{"formula": "W(110) with 1/4 ML of substitutional Pb in the topmost layer", "xc": "DFT (PBEsol)", "remark": "the added element's arrangement is assumed", "work function [eV]": 4.27}
{"formula": "XeF2 adsorbed on amorphous InGaZnO4 with 6.9 OH per nm²", "case": "coverage 0.86 per nm², intact", "xc": "ωB97M-V//r²SCAN+rVV10", "remark": "not checked against measurements; one small patch, and a learned potential made the glass; the surface is metastable, as it has a lower form; at best metastable, as a reacted form is lower in r2SCAN+rVV10", "adsorption energy (negative if bound) [eV]": -0.75}
{"formula": "atomic H adsorbed on bare CoSi2(111), ending in a Si-Co-Si trilayer", "case": "0.91/nm² coverage", "xc": "RPBE", "shortest bond from adsorbate H to surface Co [Å]": 1.62}
{"formula": "a-InGaZnO (In:Ga:Zn = 2:1:3)", "case": "O atom (bonded to 2 In and 2 Zn; 2.65 Å from the defect) at an O vacancy (charge 0; the missing O was bonded to 1 In, 2 Ga and 1 Zn; nearest metals Ga at 1.5 Å, In at 1.9 Å, Zn at 2.0 Å, Ga at 2.4 Å and In at 3.2 Å)", "xc": "r2SCAN meta-GGA", "remark": "not checked against measurements; a learned potential made the glass; with the core hole its sign may differ", "initial-state O 1s binding-energy shift (relative to its element's mean in the defect-free film) [eV]": -0.17, "initial-state O 1s binding-energy shift (relative to the same atom without the defect) [eV]": 0.19}
{"formula": "free-standing α-PbO2-type (Pbcn) GeO2(001) slab with 6 cation layers", "case": "indexing cell: 4.3 × 5.3 × 4.8 Å, adsorbates: none", "xc": "r²SCAN+rVV10", "remark": "not checked against measurements", "effective coordination number in cation layer 1 (counted from the surface, mean of both faces)": 4.0, "effective coordination number in cation layer 2 (counted from the surface, mean of both faces)": 6.0, "effective coordination number in cation layer 3 (counted from the surface, mean of both faces)": 6.0}
{"formula": "reaction Ir(C2H4)2(Cp)* → Ir(C2H4)2* + (Cp)* on Ir(211)", "xc": "rev-vdW-DF2", "remark": "it probably has a faster way to split; DFT didn't follow the whole path", "Ir-C distance in the transition state (breaking bond) [Å]": 2.19, "magnitude of the transition state's imaginary frequency (rigid slab) [cm-1]": 108, "net Bader charge on the adsorbate in the transition state [e]": -0.21, "zero-point correction to the forward barrier [eV]": -0.08}
{"formula": "gas-phase reaction AlCl3(NH2Me) → AlCl3 + MeNH2", "xc": "a collision-limit estimate on PBE0-D3(BJ)", "remark": "not checked against measurements", "log10 of an upper bound on the high-pressure rate constant in s⁻¹ (200 °C)": -1.2, "log10 of an upper bound on the high-pressure rate constant in s⁻¹ (300 °C)": 2.1, "log10 of an upper bound on the high-pressure rate constant in s⁻¹ (400 °C)": 4.5}
{"formula": "yttrium-doped GaN, hexagonal BN-like polymorph with planarity enforced, 16.7% cation-site doping", "case": "in-plane lattice fixed to that of wurtzite (0001) at -3% biaxial strain, one Ga40Y8N48 special quasirandom structure", "xc": "DFT (PBEsol)", "remark": "not checked against measurements", "energy relative to the wurtzite film [meV per formula unit]": 518.2}
{"formula": "electron-induced loss of a singly charged chlorine cation from gas-phase SiFCl3 leaving neutral SiFCl2 and 2 free electrons", "xc": "ωB97M-V//ωB97X-D3(BJ)", "remark": "not checked against measurements", "thermochemical threshold energy at 0 K [eV]": 17.86}
{"formula": "substrate-free ZrO2 film 6 cation layers thick, cut parallel to the (001) plane of the monoclinic P21/c crystal", "case": "surface cell: 1 × 2, adsorbates: none", "xc": "one-shot HSE06 on r²SCAN+rVV10 orbitals and geometries", "remark": "not checked against measurements; the k-mesh can miss a band edge", "ionisation energy (mean of both faces) [eV]": 8.67, "electron affinity (mean of both faces) [eV]": 3.15, "theoretical band gap (counting any surface states) [eV]": 5.52}
{"formula": "otherwise clean Si(001)-2×1 with one C atom in the nearest like top site not bonded to the site", "case": "reaction SiH2* → SiH* + H* (decomposition of an adsorbed fragment; the group's H moves to a surface Si atom that is bonded to its site) bridging neighbouring atoms of two dimers in one row (Si and Si), 2.36 nm² surface cell", "xc": "HSE06-D3(BJ)//r²SCAN+rVV10", "remark": "r2SCAN+rVV10 missed its lab check on barriers; a state with two lone dangling bonds may have a lower, spin-polarized form", "activation barrier [eV]": 0.99, "reverse barrier [eV]": 0.89}
{"formula": "gas-phase dissociative ionization e⁻ + AlMe2(nPr) → AlMe(nPr) + CH3⁺ + 2 e⁻", "xc": "r²SCAN-D4//ωB97X-D3(BJ)", "remark": "not checked against measurements", "thermochemical threshold energy at 0 K [eV]": 13.41}